| compound | symmetry | method | density [g/cm³] | energy above competing phases [meV/atom] | cohesive energy [eV/atom] |
|---|---|---|---|---|---|
| Lu2WO6 | P2/c | r2SCAN meta-GGA | 9.75 | -48 | 7.02 |